DFT results

(100)-oriented HgLi2Se4Si surface [I-42m, #121], 14.3 Å film; SevenNet-0 (machine-learned potential); specific surface energy 0.30 J m⁻²
(010)-oriented Ag2Al4Cu surface [Imm2, #44], 5.8 Å film; HSE06 (remark: doubtful: it includes the strain energy of another functional's geometry); specific surface energy 1.05 J m⁻²
ZnAl4As4Se [R3m], (11-20) surface, 4.0 Å film; PBEsol; specific surface energy 0.61 J m⁻²
(010)-oriented AgBaLaS3 surface [P21/m, #11], 6.4 Å film; PBEsol; specific surface energy 0.81 J m⁻²